DFT results

Sr₂Rh₄Ga₃Sn intermetallic [P-4m2], neutral tin-on-rhodium antisite defect (site 1 of 3), vs. pure elements, 30 atoms/cell by BLYP (remark: doubtful: it includes the strain energy of another functional's geometry) => formation energy 2.44 eV
InGa₅Se₅S [Cm], 2D slab, 2-layer slab by HISS (remark: doubtful) => mean electron effective mass 0.17 electron masses